Compound  Symmetry  Theory  Result
Sr6PdBi2  P-62m  r2SCAN+rVV10  abs(CQ) for Bi 10.7 MHz; Bi NQR frequency ν_NQR (highest line) 1.78 MHz
Sn2P2S6  R-3, #148  r2SCAN+rVV10  Sn 5s orbital occupancy per atom 1.9; Sn 5s-band center vs. VBM (occupied states) -5.42 eV; Sn 5p orbital occupancy per atom 1.5; P 3p orbital occupancy per atom 2.9; S 3p orbital occupancy per atom 4.5; S 3p-band center vs. VBM (occupied states) -3.11 eV